DFT results

With PBEsol on r²SCAN geometries, we obtain for a single interstitial W atom in a-Ru₅₀Zr₅₀ (initially placed in the largest voids and relaxed, averaged over sites) (remark: not checked against measurements; a learned potential made the glass) a solution energy (against bulk W) of 1.21 eV.

With r²SCAN+rVV10, we obtain for one Ar atom in Al₂O₃ (amorphous) (bottleneck site of one supercell, within a ring formed by 6 Al and 6 O atoms, centred 1.42 Å from the closest atom of the undistorted network, shortest contact Ar···Al = 2.45 Å) (remark: a learned potential made the glass; bonds of the glass change) a length of the hop over the barrier of 2.7 Å, a largest net move of an atom of the glass in the hop over the barrier of 1.4 Å, a barrier of that single hop from its shallower side (at coarser settings) of 1.17 eV and a barrier of that single hop from its deeper side (at coarser settings) of 1.34 eV.

Calculations on a Zn atom (bonded to 3 O and 1 H; to 4 O without the defect; 2.00 Å from the defect) at an O vacancy holding one H (charge +1; as H on metal; the missing O was bonded to 1 In, 1 Ga and 1 Zn; nearest metals Ga at 1.7 Å, Zn at 2.1 Å, In at 2.3 Å, Zn at 2.8 Å and Zn at 3.0 Å) in a-InGaZnO₄ with HSE06 on r²SCAN geometries (remark: such values missed their lab check; a learned potential made the glass) yield a quadrupole coupling C_Q of ⁶⁷Zn of 42.2 MHz.

With r²SCAN, we obtain for interstitial N (Nᵢ) in anatase titania (remark: this charge state isn't settled) a distance from the N atom to its nearest neighbour, O (charge +5) of 1.24 Å, a distance from the N atom to its nearest neighbour, O (charge +3) of 1.27 Å and a distance from the N atom to its nearest neighbour, O (charge +2) of 1.37 Å.

Calculations on the dissociative attachment process e + SiHCl → H⁻ + SiCl in the gas phase with PBE0-D3(BJ)//ωB97X-D3(BJ) (remark: not checked against measurements) yield a thermochemical threshold energy at 0 K of 2.36 eV.

Calculations on an isolated Sr atom on unsupported graphene with a divacancy whose rim has 4 C sites occupied by O with HSE06+rVV10 on r²SCAN+rVV10 geometries (remark: the same calculation in r2SCAN+rVV10 missed its lab check; the highest hop lies on one face, not in the crossing) yield an energy relative to the free atom (at the transition state for passing through) of -0.70 eV and an energy relative to an adatom on the pristine sheet (at the transition state for passing through) of 0.32 eV.

With r²SCAN on r²SCAN+rVV10 geometries, we obtain for a Si atom (in H2ISi; bonded to 2 H and I, and to Ta of the surface) of reacted SiH2I2 (split into H2ISi (on Ta) and I (on Ta)) on distorted cubic TaN(100) without adsorbates (0.65 nm⁻² coverage) (remark: the thin slab distorts; the surface is metastable, as it has a lower form; other products may be lower) a Bader charge of Si (ground state) of 1.38 e, a Bader charge of Si (with the core hole, counting its charge) of 0.61 e and an adsorbate's gain of Bader electrons with the core hole (which overstates the charge transfer) of 0.87.

With r²SCAN, we obtain for an In atom (bonded to 5 O; 2.19 Å from the defect) at an O vacancy (charge +2; the missing O was bonded to 2 In and 1 Ga; nearest metals Ga at 1.9 Å, In at 2.2 Å, In at 2.2 Å, In at 3.4 Å and In at 3.8 Å) in amorphous In-Ga-Zn-O (In:Ga:Zn = 3:1:1) (remark: such values missed their lab check, which had only other elements; a learned potential made the glass; includes a lasting rearrangement of the glass) a quadrupole coupling C_Q of ¹¹⁵In of -97 MHz and a field-gradient asymmetry η of 0.80.

With PBE0-D3(BJ), we obtain for the gas-phase reaction InMe2(OMe) → InHMe2 + HCHO a magnitude of the transition state's imaginary frequency of 288 cm-1, a C-H distance in the transition state (breaking bond) of 1.914 Å, a In-O distance in the transition state (breaking bond) of 2.403 Å and a In-H distance in the transition state (forming bond) of 1.837 Å.

With optB88-vdW//r²SCAN+rVV10, we obtain for the reaction C5H13O2Si* + H* → C3H8 + C2H6O2Si* at a full inhibitor layer of trimethoxy(propyl)silane (bound by Si(nPr)(OMe)3 + H* → SiC5H13O2* + CH4O; 1.8 per nm²) on TiN(111) with a full monolayer of O at the next-layer N lattice sites and 1/3 ML H bonded to O (surface cell area 1.62 nm²) (remark: r2SCAN+rVV10 missed its lab check on layers' densities and losses; a higher saddle may lie on the way) an activation barrier of 1.89 eV.

With r²SCAN, we obtain for a Zn atom (neighbours O at 1.96, 1.97, 1.98 and 2.11 Å; H at 1.74 Å; nearest metal Zn at 2.90 Å; 1.74 Å from the defect) at interstitial H (charge 0; as H on metal; nearest metals Zn at 1.7 Å, In at 2.5 Å, Zn at 3.1 Å, In at 3.1 Å and In at 3.3 Å) in amorphous In-Ga-Zn oxide (In:Ga:Zn = 5:1:6) (remark: a learned potential made the glass; the structure isn't a minimum in HSE06; the isotropic part lacks core polarization; this form is never the stable one in HSE06) an isotropic ⁶⁷Zn hyperfine coupling of -82.0 MHz, a principal ⁶⁷Zn hyperfine value (smallest in size) of -71.0 MHz, a principal ⁶⁷Zn hyperfine value (middle in size) of -75.0 MHz and a principal ⁶⁷Zn hyperfine value (largest in size) of -99.0 MHz.

With r²SCAN+rVV10, we obtain for a C atom (in C8H10O2Ru; bonded to 3 C and Ru; one of 2 alike) of the adsorbed product of the step Ru(dmbd)(CO)3 → Ru(dmbd)(CO)2* + CO* (dmbd = 2,3-dimethylbutadiene) on bare Mo(110) slab (0.89 nm⁻² coverage) (remark: the product may have lower forms) a shortest bond length C-C of 1.43 Å, a longest bond length C-C of 1.50 Å, a bond length C-Ru of 2.20 Å and a height above the adsorbate-free surface's top heavy atom of 4.1 Å.

With r²SCAN+rVV10 on rescaled PBEsol geometries, we obtain for the step along [011] on the (100) surface of Pb (Fm-3m) (unreconstructed, one layer high, from the vicinal (9 -1 1) surface with terraces 15.7 Å wide) (remark: rough, as it depends on the slab's thickness; such dipoles came out smaller than the few measured ones) a step dipole moment per period (positive if it lowers the work function) of 0.032 D.

With binary-encounter-Bethe (BEB) theory on Hartree-Fock orbitals with an ωB97M-V threshold, we obtain for gaseous GeMe(OMe) (name: methoxo(methyl)germanium) (remark: not checked against measurements) a total electron-impact ionization cross section at 70 eV of 10.8 Å², a total electron-impact ionization cross section at 100 eV of 10.4 Å², a total electron-impact ionization cross section at 200 eV of 8.22 Å², a total electron-impact ionization cross section at 500 eV of 4.79 Å² and a total electron-impact ionization cross section at 1000 eV of 2.90 Å².

With rev-vdW-DF2, we obtain for Ta in place of one Al atom 4.1 Å below the Al/Co-terminated CoAl(110) surface (remark: this method missed its lab check on pure metals) a substitution energy (Ta taken from solid Ta, Al returned to solid Al) of 0.65 eV.

Calculations on a Zn atom (bonded to 4 O; 3.85 Å from the defect) at an O vacancy holding one H (charge +1; as H on metal; the missing O was bonded to 3 In and 1 Zn; nearest metals Zn at 1.7 Å, In at 2.2 Å, In at 2.5 Å, In at 2.6 Å and In at 3.4 Å) in amorphous In-Ga-Zn-O (In:Ga:Zn = 3:1:2) with HSE06 on r²SCAN geometries (remark: such values missed their lab check; a learned potential made the glass; includes a lasting rearrangement of the glass) yield a quadrupole coupling C_Q of ⁶⁷Zn of -34.8 MHz.

With LDA, we obtain for wurtzite AlN with Lu on 25% of the cation sites (stress-free, one quasi-random Al36Lu12N48 cell, single domain) (remark: not checked against measurements) a piezoelectric constant e33 of 2.18 C/m², a piezoelectric constant e31 of -0.76 C/m², a piezoelectric constant e15 of -0.34 C/m² and a piezoelectric constant e31,f of a clamped film of -1.90 C/m².

With r²SCAN, we obtain for a Zn atom (neighbours O at 1.98, 2.00 and 2.05 Å; H at 1.62 Å; nearest metal Zn at 3.00 Å; 1.62 Å from the defect) at an O vacancy holding one H (charge -1; as H on metal; the missing O was bonded to 1 Ga and 2 Zn; nearest metals Ga at 1.5 Å, Zn at 1.7 Å, Zn at 1.8 Å, Zn at 2.7 Å and Ga at 3.3 Å) in amorphous In-Ga-Zn oxide (In:Ga:Zn = 1:3:6) (remark: not checked against measurements; a learned potential made the glass; metals trap two of the electrons, and in HSE06 such forms are almost never as stable as charge +1; without the cell's charged background, about 0.2 eV higher per unit of positive charge; with the core hole its sign may differ) an initial-state Zn 1s binding-energy shift (relative to its element's mean in the defect-free film) of 0.26 eV and an initial-state Zn 1s binding-energy shift (relative to the same atom without the defect) of -0.35 eV.

With r²SCAN, we obtain for AlN (wurtzite), Mg content 8.33% and Zr content 8.33% of cation sites ((0001) film, -2% biaxial strain, one Al₄₀Mg₄Zr₄N₄₈ SQS, single-domain) (remark: not checked against measurements) an elastic constant C11 of 382 GPa, an elastic constant C12 of 164 GPa, an elastic constant C13 of 118 GPa, an elastic constant C33 of 357 GPa and an elastic constant C44 of 97 GPa.

Calculations on a-Al₂O₃/a-InGa₃Zn₂O₈ interface with a nearby oxygen vacancy (6.7 Å into the amorphous InGa3Zn2O8 from interface 2, total charge 0, reaction: the O vacancy + H2 → 2 H on its cations) with r²SCAN + harmonic transition-state theory (remark: one path at one site in one model; only H's modes are counted; no tunnelling; not checked against measurements) yield a kinetic isotope effect on the forward rate, hydrogen over deuterium (at 125 °C) of 4.0, a kinetic isotope effect on the forward rate, hydrogen over deuterium (at 400 °C) of 2.6, a kinetic isotope effect on the reverse rate, hydrogen over deuterium (at 125 °C) of 2.2 and a kinetic isotope effect on the reverse rate, hydrogen over deuterium (at 400 °C) of 1.7.

Calculations on a surface O atom (bonded to 2 Ru, and to Si of the adsorbate; 0.6 Å above the adsorbate-free surface's top heavy atom) beside reacted SiH2Cl2 (split into ClHSi (on O and Ru), H (on Ru) and Cl (on Ru)) on 0.25 ML O(hcp)/Ru(0001)-(2×2) (0.99 nm⁻² coverage) with RPBE ΔSCF on r²SCAN+rVV10 geometries (remark: its lab check passed, but had no case like this; other products may be lower) yield a core-level O 1s binding energy (from the Fermi level, calibrated to one measured line) of 530.06 eV.

Calculations on a surface Ir atom (bonded to H and 9 Ir; 0.1 Å above the adsorbate-free surface's top heavy atom) beside intact adsorbed GaMe3 on bare Ir(111) slab (0.98 nm⁻² coverage) with RPBE ΔSCF on r²SCAN+rVV10 geometries (remark: its lab check passed, but had no case like this; at best metastable, as a reacted form is lower) yield a core-level Ir 4f7/2 binding energy (from the Fermi level, calibrated to one measured line) of 60.52 eV and a core-level Ir 4f7/2 binding-energy shift (relative to the substrate's own line) of -0.29 eV.

Calculations on the alternating A- and B-type close-packed steps on the (0001) surface of hexagonal cobalt metal (P6₃/mmc) (unreconstructed monolayer-high steps modeled by a (011̄4) vicinal slab with 4.2 Å terraces, mean value for the two steps that alternate) with RPBE on rescaled PBEsol geometries (remark: such dipoles came out smaller than the few measured ones) yield a step dipole moment per period (positive if it lowers the work function) of 0.152 D.

Calculations on the surface reaction CHCHCHC(a) → CHCHC(a) + CH(a) on ZrSi₂(021) terminated by Si (cell with c < a < b) with harmonic transition-state theory on r²SCAN+rVV10//rev-vdW-DF2 (remark: the same calculation in rev-vdW-DF2 missed its lab check on barriers) yield a log10 of the forward rate constant in s⁻¹ (200 °C) of -0.1, a log10 of the forward rate constant in s⁻¹ (300 °C) of 2.3, a log10 of the forward rate constant in s⁻¹ (400 °C) of 3.9 and a log10 of the backward rate constant in s⁻¹ (300 °C, per site at unit coverages) of -5.5.